Simulation summary

1. TaN (P-62m): DFT-PBE energy relative to the WC-type phase -23.00 meV per atom